First-principles data

According to r2SCAN+rVV10, the (100) surface of tetragonal Mo2WSb4AsTe2 (I4/mmm) has an electron work function of 4.67 eV.